Calculations on Zn2Rb2AsP [P-6m2] with r²SCAN+rVV10 yield a conduction-band effective mass parallel to the ab plane of 0.12 m_0 and a me*[001] of 0.27 m_0.
In the lab, Sc2O2S (hexagonal, P63/mmc) shows a formation enthalpy of -1828 kJ/mol (298 K). With DFT (r2SCAN), we obtain for scandium oxysulfide [Fddd] a formation enthalpy of -3.26 eV/atom.
With DFT (r2SCAN), we obtain for Pu3CaK2O12 [C2/m] a hull distance of 36 meV per atom, a cohesive energy of 5.22 eV/atom, a crystallographic density Dx of 6.02 g cm⁻³ and a SOC-corrected formation energy of -2.657 eV/atom.
With r²SCAN+rVV10, we obtain for LiTlSr2Br6 [R3] a conduction-band effective mass parallel to the ab plane of 0.77 m_0 and a me*[001] of 1.8 m_0.
With r²SCAN with spin–orbit coupling, we obtain for K2UMoO12I2 [P21/c] a magnitude of the valence-band spin splitting of 0.00 meV, a valence-band spin-splitting coefficient α of 0.00 eV Å, a conduction-band spin splitting of 0.00 meV and a spin-splitting coefficient α for conduction electrons of 0.00 eV Å.
Calculations on TiAl3-type TlPd3 [I4/mmm] with DFT (r2SCAN) yield a Pd 4d partial density of states at the Fermi level per eV per Pd atom of 0.27, a Tl 6s partial density of states at the Fermi level per eV per Tl atom of 0.064 and a Tl 6p partial density of states at the Fermi level per eV per Tl atom of 0.29.
Calculations on TlIrCl6 [R-3m] with r²SCAN+rVV10 yield an electron effective mass mn* (density of states) of 3.6 m_0, an effective density of states at the conduction band edge at 300 K of 1.7e+20 cm^-3, an energy distance from the lowest conduction band to the next of 1.38 eV, an effective mass (holes) of 3.7 m_0, a hole density-of-states effective mass of 8.5 m_0 and a valence band effective density of states Nv at 300 K of 6.2e+20 cm^-3.
With r²SCAN+U, we obtain for wurtzite manganese monoxide [P63mc] a Mn-site Vzz of -0.61 ×10²¹ V/m², a Mn quadrupolar asymmetry parameter ηQ of 0.91, a Mn NQCC (absolute value) of 4.88 MHz, a highest Mn NQR frequency of 1.31 MHz, an O-site Vzz of -0.27 ×10²¹ V/m² and an O quadrupolar asymmetry parameter ηQ of 0.12.
With DFT (r2SCAN), we obtain for BaLaGa [P4/nmm] an unscreened intraband plasma energy of 1.69 eV, a minimum principal-axis bare plasma energy ħω_p,min of 0.85 eV, an energy of the lowest plasmon mode of 9.44 eV, a fraction of incident sunlight absorbed by an opaque specimen of 45 %, a daylight transmittance of a 10 nm film of 25 % and a width of the hyperbolic region of 0.00 eV.
With DFT (r2SCAN), we obtain for Ag2Mg10Y [Fmmm] an unscreened intraband plasma energy of 4.83 eV, a minimum principal-axis bare plasma energy ħω_p,min of 4.53 eV, an energy of the lowest plasmon mode of 10.41 eV, a LSPR quality factor −ε′/ε″ (λ = 633 nm) of 0.62, a fraction of incident sunlight absorbed by an opaque specimen of 25 % and a daylight transmittance of a 10 nm film of 20 %.
With DFT (r2SCAN), we obtain for the 119Sn nuclear gamma resonance (NGR) spectrum of SnFe2MgO6 [R3] an isomer shift (IS) at the Sn site relative to CaSnO3 or SnO2 of 0.21 mm/s, a Mössbauer quadrupole splitting of tin of -0.26 mm/s, a Sn-site Vzz of 3.15 ×10²¹ V/m² and a Sn quadrupolar asymmetry parameter ηQ of 0.00.
With DFT (r2SCAN), we obtain for Ir2RhZr3 [Immm] an interband part of Im ε(ω) at a photon energy of 0.5 eV of 38, an interband part of Im ε(ω) at a photon energy of 0.75 eV of 40, an interband part of Im ε(ω) at a photon energy of 1 eV of 30, an interband part of Im ε(ω) at a photon energy of 1.25 eV of 27, an interband part of Im ε(ω) at a photon energy of 1.5 eV of 24 and an interband part of Im ε(ω) at a photon energy of 2 eV of 24.